DFT results

At the B2GP-PLYP-D3(BJ)//ωB97X-D3(BJ) level, the reaction Ge(GeH3)Cl3(g) + e⁻ → GeCl3⁺(g) + GeH3(g) + 2e⁻ (remark: not checked against measurements) shows a reaction threshold energy from thermochemistry at 0 K of 11.42 eV. At the CCSD(T)//ωB97X-D3(BJ) level, the gas-phase dissociative electron attachment e⁻ + InH(OiPr) → In(OiPr)⁻ + H (remark: not checked against measurements) shows a reaction threshold energy from thermochemistry at 0 K of 0.62 eV. At the CCSD(T)//ωB97X-D3(BJ) level, the gas-phase dissociative ionization e⁻ + GeMe2Br2 → GeMe2Br + Br⁺ + 2 e⁻ (remark: not checked against measurements) shows a reaction threshold energy from thermochemistry at 0 K of 15.32 eV. According to r²SCAN-D4//ωB97X-D3(BJ), electron-impact dissociative attachment of SnBr3I gas forming SnBr2I and Br⁻ (remark: not checked against measurements) has a reaction threshold energy from thermochemistry at 0 K of -0.47 eV.